Computed values

According to HSE06, rhenium incorporated on the gallium sublattice in β-gallium oxide (in its lowest form at each charge) (remark: not checked against measurements) has a double donor level (+/2+) above Ev of 1.79 eV, a pressure coefficient of ε(+2/+1) − EV of 2 meV/GPa and a pressure coefficient of EC − ε(+2/+1) of 45 meV/GPa. According to r²SCAN with HSE06 band edges, silver incorporated on the carbon sublattice in 4H-silicon carbide (on the 2b site with 4 Si neighbours at a mean 1.88 Å) (remark: less sure for a partly filled d or f shell; a lower state may be missing; the host's gap may be too narrow) has a double donor level (+/2+) above Ev of 1.76 eV and a double donor level (+/2+) below Ec of 1.38 eV. According to DD-RSH-CAM, interstitial arsenic in α-quartz germanium dioxide (remark: a lower state may be missing; an unsure finite-size correction; the carriers may be the host's own; a charge may not be stable; the host's gap may be too wide; this method missed its lab check) has a transition level (3+/5+) above Ev of 2.08 eV and a transition level (3+/5+) below Ec of 6.59 eV. According to DD-r²SCAN, the vacancy–nitrogen complex (V_O–N_O) in polar orthorhombic hafnium oxide [Pca21] (in its lowest form at each charge) (remark: its two charges lie on unlike sites or axes; not checked against measurements) has an acceptor level (−/0) above Ev of 4.63 eV, a pressure coefficient of ε(0/-1) − EV of 0 meV/GPa and a pressure coefficient of EC − ε(0/-1) of 11 meV/GPa. At the HSE06 level, rhenium incorporated on the germanium sublattice in tetragonal ordered Ge0.25Si0.75 [P-4m2] (an ordered alloy) (remark: spin-orbit coupling matters here, and is left out; less sure for a partly filled d or f shell; this method missed its lab check) shows an acceptor level (−/0) above Ev of 0.34 eV and an acceptor level (−/0) below Ec of 0.59 eV. At the r²SCAN with HSE06 band edges level, silicon incorporated on the fluorine sublattice in fluorite calcium fluoride (remark: the host's gap may be too narrow) shows a double donor level (+/2+) above Ev of 5.73 eV, a double donor level (+/2+) below Ec of 3.71 eV, a double acceptor level (2−/−) above Ev of 7.75 eV, a double acceptor level (2−/−) below Ec of 1.70 eV, a triple acceptor level (3−/2−) above Ev of 8.03 eV and a triple acceptor level (3−/2−) below Ec of 1.41 eV. At the HISS level, interstitial iridium in β-silicon nitride [P63/m] (net spin 1 μB at charge -2 and 0 μB at charge -3, in a metastable form at charge -2) (remark: one charge is never the lowest (negative U); this method missed its lab check) shows a triple acceptor level (3−/2−) above Ev of 4.52 eV and a triple acceptor level (3−/2−) below Ec of 2.11 eV. At the dielectric-dependent range-separated hybrid r²SCAN level, a vacancy of Se in free-standing monolayer GeSe (puckered) (remark: an unsure charge correction; such values missed their lab check) shows a double donor level (+/2+) above Ev of -0.05 eV, a double donor level (+/2+) below Ec of 2.71 eV, a Fermi-level position of the +2/+1 charge-state transition, with the vacuum level as zero of -5.57 eV, a double acceptor level (2−/−) above Ev of 1.88 eV, a double acceptor level (2−/−) below Ec of 0.77 eV and a Fermi-level position of the -1/-2 charge-state transition, with the vacuum level as zero of -3.63 eV. According to r²SCAN, vanadium incorporated on the boron sublattice in c-boron nitride (in its lowest form at each charge) (remark: not checked against measurements) has a donor level (0/+) above Ev of 1.55 eV, a pressure coefficient of ε(+1/0) − EV of 4 meV/GPa and a pressure coefficient of EC − ε(+1/0) of -1 meV/GPa. According to r²SCAN, one N atom replacing one O atom in amorphous In-Zn oxide (In:Zn atomic ratio 1:3) (mean over sites) (remark: a learned potential made the glass; not checked against measurements, and a related check on crystals missed) has a transition level (−/+) above Ev of 0.50 eV. At the r²SCAN with HSE06 band edges level, Bi on Si's site in Si2ON2 [Cmc21] (remark: spin-orbit coupling matters here, and is left out; an unsure finite-size correction; the host's gap may be too narrow; this method missed its lab check) shows a transition level (4−/−) above Ev of 5.75 eV and a transition level (4−/−) below Ec of 0.86 eV. At the DD-RSH-CAM level, Na on Sb's site in orthorhombic Sb2Se3 [Pnma] (on the 4c site with 6 Se neighbours at a mean 2.95 Å) shows a transition level (2−/0) above Ev of 0.41 eV and a transition level (2−/0) below Ec of 0.99 eV. At the G₀W₀@r²SCAN + r²SCAN relaxation energies level, interstitial titanium in monoclinic ordered Ga0.125Al0.875N [Cm] (an ordered alloy) (remark: a lower state may be missing; less sure for a partly filled d or f shell; a charge may not be stable; the host's gap may be too narrow; not converged with the cell's size; not checked against measurements) shows a double acceptor level (2−/−) above Ev of 5.16 eV. At the r²SCAN+rVV10 level, In_Sn point defect in suspended monolayer 1T-SnS2 (remark: one charge is never the lowest in HSE06 (negative U); such values missed their lab check) shows a donor level (0/+) above Ev of 0.47 eV, a donor level (0/+) below Ec of 1.48 eV, a Fermi-level position of the +1/0 charge-state transition, with the vacuum level as zero of -6.64 eV, an acceptor level (−/0) above Ev of 0.53 eV, an acceptor level (−/0) below Ec of 1.43 eV and a Fermi-level position of the 0/-1 charge-state transition, with the vacuum level as zero of -6.59 eV. At the HSE06 level, the hydrogen–gold complex (H_i–Au_Si) in silicon (net spin 1 μB at charge +1 and 2 μB at charge 0) (remark: the spin is unsure) shows a donor level (0/+) above Ev of 0.23 eV and a donor level (0/+) below Ec of 0.92 eV. According to HSE06, Sn on In's site beside a vacancy of Se in free-standing monolayer InSe (remark: the defect holds the carrier little better than the perfect sheet does; such values missed their lab check) has a double donor level (+/2+) above Ev of -0.59 eV, a double donor level (+/2+) below Ec of 2.86 eV and a Fermi-level position of the +2/+1 charge-state transition, with the vacuum level as zero of -7.03 eV. According to HSE06, iron incorporated on the aluminum sublattice in alpha-alumina (net spin 3 μB at charge +2 and 2 μB at charge +1) has a double donor level (+/2+) above Ev of 0.57 eV and a double donor level (+/2+) below Ec of 7.54 eV. According to r²SCAN+rVV10, substitutional Hf on the Mo site in freestanding 2H-MoS2 monolayer (remark: such values missed their lab check) has a double acceptor level (2−/−) above Ev of 1.69 eV, a double acceptor level (2−/−) below Ec of 0.08 eV and a Fermi-level position of the -1/-2 charge-state transition, with the vacuum level as zero of -4.47 eV. According to rev-vdW-DF2, Ga_Te in free-standing monolayer GaTe (remark: such values missed their lab check) has a double donor level (+/2+) above Ev of -0.64 eV, a double donor level (+/2+) below Ec of 2.10 eV, a Fermi-level position of the +2/+1 charge-state transition, with the vacuum level as zero of -6.14 eV, a donor level (0/+) above Ev of 0.05 eV, a donor level (0/+) below Ec of 1.40 eV and a Fermi-level position of the +1/0 charge-state transition, with the vacuum level as zero of -5.45 eV. According to HSE06, N on O's site in amorphous In-Ga-Zn oxide (In:Ga:Zn = 1:2:1) (at an O site originally bonded to Ga at 1.84 Å, Ga at 1.87 Å, Zn at 2.33 Å) (remark: a learned potential made the glass; not checked against measurements, and a related check on crystals missed; one site in one model) has a transition level (−/+) above Ev of 1.87 eV. At the r²SCAN with HSE06 band edges level, cobalt incorporated on the gallium sublattice in rhombohedral indium gallium zinc oxide [R3m] (remark: less sure for a partly filled d or f shell; the host's gap may be too narrow; this method missed its lab check) shows a donor level (0/+) above Ev of 1.17 eV, a donor level (0/+) below Ec of 1.85 eV, an acceptor level (−/0) above Ev of 2.48 eV and an acceptor level (−/0) below Ec of 0.54 eV. At the HSE06 + a hydrogenic model with r²SCAN's band mass level, zirconium incorporated on the aluminum sublattice in cubic ordered In0.75Al0.25As [P-43m] (an ordered alloy) (remark: spin-orbit coupling matters here, and is left out; less sure for a partly filled d or f shell; this method missed its lab check) shows a donor level (0/+) above Ev of 1.04 eV and a donor level (0/+) below Ec of 0.00 eV. According to HSE06, an adatom of Al on free-standing monolayer 1T-SnSe2 (remark: the defect holds the carrier little better than the perfect sheet does; the same atoms are lower as another defect; such values missed their lab check) has a double donor level (+/2+) above Ev of -0.35 eV, a double donor level (+/2+) below Ec of 1.87 eV and a Fermi-level position of the +2/+1 charge-state transition, with the vacuum level as zero of -6.93 eV. According to HSE06, cobalt incorporated on the gallium sublattice in gallium nitride (in its lowest form at each charge) (remark: not checked against measurements) has a donor level (0/+) above Ev of 0.10 eV, a pressure coefficient of ε(+1/0) − EV of 0 meV/GPa and a pressure coefficient of EC − ε(+1/0) of 38 meV/GPa. At the r²SCAN level, O on P's site next to a vacancy of Ga in zinc-blende GaP [F-43m] (in its lowest form at each charge) (remark: not checked against measurements) shows a double acceptor level (2−/−) above Ev of 0.63 eV, a pressure coefficient of ε(-1/-2) − EV of -8 meV/GPa and a pressure coefficient of EC − ε(-1/-2) of -12 meV/GPa. At the G₀W₀@r²SCAN + r²SCAN relaxation energies level, chromium incorporated on the zirconium sublattice in monoclinic zirconia (remark: less sure for a partly filled d or f shell; the host's gap may be too narrow; not converged with the cell's size; not checked against measurements) shows a double donor level (+/2+) above Ev of 0.92 eV. According to rev-vdW-DF2, titanium ad-atom on a free-standing GaS sheet one layer thick (remark: such values missed their lab check) has a double donor level (+/2+) above Ev of 0.05 eV, a double donor level (+/2+) below Ec of 2.38 eV, a Fermi-level position of the +2/+1 charge-state transition, with the vacuum level as zero of -6.40 eV, a donor level (0/+) above Ev of 0.28 eV, a donor level (0/+) below Ec of 2.15 eV and a Fermi-level position of the +1/0 charge-state transition, with the vacuum level as zero of -6.17 eV. According to DD-RSH-CAM, interstitial Ta in wurtzite AlN [P63mc] (remark: a lower state may be missing; the guest may have taken a host atom's site; spin-orbit coupling matters here, and is left out; less sure for a partly filled d or f shell; an unsure finite-size correction; a charge may not be stable; this method missed its lab check) has a transition level (4+/5+) above Ev of 2.07 eV and a transition level (4+/5+) below Ec of 4.32 eV. According to dielectric-dependent range-separated hybrid r²SCAN, Cl_Bi in free-standing monolayer BiOCl (remark: one charge is never the lowest in HSE06 (negative U); such values missed their lab check) has an acceptor level (−/0) above Ev of 2.55 eV, an acceptor level (−/0) below Ec of 2.38 eV and a Fermi-level position of the 0/-1 charge-state transition, with the vacuum level as zero of -6.26 eV. At the r²SCAN+rVV10 + SOC level, Ta on Mo's site in free-standing monolayer MoSSe (Janus 2H) (remark: such values missed their lab check) shows a donor level (0/+) above Ev of -0.25 eV, a donor level (0/+) below Ec of 1.85 eV, a Fermi-level position of the +1/0 charge-state transition, with the vacuum level as zero of -6.07 eV, an acceptor level (−/0) above Ev of 0.47 eV, an acceptor level (−/0) below Ec of 1.13 eV and a Fermi-level position of the 0/-1 charge-state transition, with the vacuum level as zero of -5.35 eV. At the r²SCAN+rVV10 level, P_S point defect in suspended monolayer 1T-PtS2 (remark: such values missed their lab check) shows a donor level (0/+) above Ev of 0.04 eV, a donor level (0/+) below Ec of 2.02 eV, a Fermi-level position of the +1/0 charge-state transition, with the vacuum level as zero of -6.64 eV, an acceptor level (−/0) above Ev of 1.23 eV, an acceptor level (−/0) below Ec of 0.83 eV and a Fermi-level position of the 0/-1 charge-state transition, with the vacuum level as zero of -5.45 eV. According to HSE06, Cl on Sb's site in free-standing monolayer antimonene (buckled honeycomb) (remark: the same atoms are lower as another defect; such values missed their lab check) has a donor level (0/+) above Ev of -0.31 eV, a donor level (0/+) below Ec of 2.11 eV, a Fermi-level position of the +1/0 charge-state transition, with the vacuum level as zero of -5.55 eV, an acceptor level (−/0) above Ev of 1.55 eV, an acceptor level (−/0) below Ec of 0.25 eV and a Fermi-level position of the 0/-1 charge-state transition, with the vacuum level as zero of -3.69 eV.